{"compound": "tetragonal MnNb₁₅O₁₁", "space_group": "P4/mmm, no. 123", "method": "GGA-PBEsol", "shear modulus [GPa]": 118, "elastic modulus (E) [GPa]": 304}
{"compound": "monoclinic As₄Te₄", "space_group": "P2₁/c, no. 14", "method": "r2SCAN meta-GGA", "shear modulus [GPa]": 6, "elastic modulus (E) [GPa]": 15}
{"compound": "Fe21Ga7O40", "space_group": "P1", "method": "r2SCAN+U", "shear modulus [GPa]": 70, "elastic modulus (E) [GPa]": 187}
{"compound": "monoclinic Bi₃Sb₅Te₂Se₇S₃", "space_group": "P2₁/m, no. 11", "method": "r2SCAN+rVV10", "shear modulus [GPa]": 16, "elastic modulus (E) [GPa]": 39}
{"compound": "rhombohedral tellurium(VI) oxide", "space_group": "R3̄c, no. 167", "method": "r2SCAN meta-GGA", "shear modulus [GPa]": 116, "elastic modulus (E) [GPa]": 259}
{"compound": "TiGeO4", "space_group": "P21/c", "method": "r2SCAN meta-GGA", "shear modulus [GPa]": 131, "elastic modulus (E) [GPa]": 333}
{"compound": "triclinic MgMn₅Ti(PO₄)₆", "space_group": "P1, no. 1", "method": "r2SCAN+U", "shear modulus [GPa]": 39, "elastic modulus (E) [GPa]": 104}
{"compound": "cubic V₂MnCo₃Si₂", "space_group": "Pn3̄m, no. 224", "method": "r2SCAN meta-GGA", "shear modulus [GPa]": 123, "elastic modulus (E) [GPa]": 316}
{"compound": "orthorhombic ZnPt₃O₄", "space_group": "Cmmm, no. 65", "method": "r2SCAN meta-GGA", "shear modulus [GPa]": 42, "elastic modulus (E) [GPa]": 118}
{"compound": "orthorhombic ScSbO₄", "space_group": "Cmmm, no. 65", "method": "r2SCAN meta-GGA", "shear modulus [GPa]": 100, "elastic modulus (E) [GPa]": 256}
{"compound": "tetragonal Sc₂TiCoPd₈", "space_group": "P4/mmm, no. 123", "method": "r2SCAN meta-GGA", "shear modulus [GPa]": 76, "elastic modulus (E) [GPa]": 199}
{"compound": "monoclinic aluminium orthoborate", "space_group": "C2/m, no. 12", "method": "r2SCAN meta-GGA", "shear modulus [GPa]": 149, "elastic modulus (E) [GPa]": 366}
{"compound": "Ca4V3O7", "space_group": "Immm", "method": "r2SCAN+U", "shear modulus [GPa]": 77, "elastic modulus (E) [GPa]": 192}
{"compound": "monoclinic Mg₂VO₃", "space_group": "P2₁/m, no. 11", "method": "r2SCAN+U", "shear modulus [GPa]": 125, "elastic modulus (E) [GPa]": 302}
{"compound": "rhombohedral TiTa₂N₃", "space_group": "R3̄m, no. 166", "method": "r2SCAN meta-GGA", "shear modulus [GPa]": 204.6, "elastic modulus (E) [GPa]": 510}
{"compound": "hexagonal Mn₂Ge", "space_group": "P6₃/mmc, no. 194", "method": "r2SCAN meta-GGA", "shear modulus [GPa]": 44, "elastic modulus (E) [GPa]": 114}
{"compound": "hexagonal Co₂TiIn", "space_group": "P6₃/mmc, no. 194", "method": "r2SCAN meta-GGA", "shear modulus [GPa]": 49, "elastic modulus (E) [GPa]": 132}
{"compound": "double perovskite Sr₂FeOsO₆", "method": "r2SCAN+U", "shear modulus [GPa]": 75, "elastic modulus (E) [GPa]": 198}
{"compound": "tetragonal manganese monoarsenide", "space_group": "P4/nmm, no. 129", "method": "r2SCAN meta-GGA", "shear modulus [GPa]": 10, "elastic modulus (E) [GPa]": 25}
{"compound": "rhombohedral MgTiN₂", "space_group": "R3̄m, no. 166", "method": "r2SCAN meta-GGA", "shear modulus [GPa]": 170, "elastic modulus (E) [GPa]": 405}
{"compound": "Sc2Co3Si", "space_group": "P63/mmc", "method": "GGA-PBEsol", "shear modulus [GPa]": 88, "elastic modulus (E) [GPa]": 225}
{"compound": "cubic Ti₂Co₃CuGa₂", "space_group": "Pn3̄m, no. 224", "method": "GGA-PBEsol", "shear modulus [GPa]": 77, "elastic modulus (E) [GPa]": 204}
{"compound": "Co7BeSi3", "space_group": "R3m", "method": "GGA-PBEsol", "shear modulus [GPa]": 107, "elastic modulus (E) [GPa]": 280}
{"compound": "SrNi2O4", "space_group": "P21/m", "method": "r2SCAN+U", "shear modulus [GPa]": 60, "elastic modulus (E) [GPa]": 158}
{"compound": "tetragonal CoPd₂F₆", "space_group": "P4₂/mnm, no. 136", "method": "r2SCAN+U", "shear modulus [GPa]": 22, "elastic modulus (E) [GPa]": 61}
{"compound": "D019 Fe₃Ge", "space_group": "P6₃/mmc, no. 194", "method": "r2SCAN meta-GGA", "shear modulus [GPa]": 56, "elastic modulus (E) [GPa]": 148}
{"compound": "orthorhombic HfNiGe", "space_group": "Pnma, no. 62", "method": "r2SCAN meta-GGA", "shear modulus [GPa]": 95, "elastic modulus (E) [GPa]": 240}
{"compound": "hexagonal gallium iron oxide", "space_group": "P6₃/mmc, no. 194", "method": "r2SCAN+U", "shear modulus [GPa]": 66, "elastic modulus (E) [GPa]": 178}
{"compound": "cubic BaAcMgNbO₆", "space_group": "F4̄3m, no. 216", "method": "r2SCAN meta-GGA", "shear modulus [GPa]": 91.4, "elastic modulus (E) [GPa]": 228}
{"compound": "cubic MgNiO₂", "space_group": "Fd3̄m, no. 227", "method": "r2SCAN+U", "shear modulus [GPa]": 121, "elastic modulus (E) [GPa]": 300}
{"compound": "Li2Sc3AsS4", "space_group": "R-3m", "method": "r2SCAN meta-GGA", "shear modulus [GPa]": 41, "elastic modulus (E) [GPa]": 101}
{"compound": "cubic HfZrFe₄", "space_group": "F4̄3m, no. 216", "method": "r2SCAN meta-GGA", "shear modulus [GPa]": 90, "elastic modulus (E) [GPa]": 224}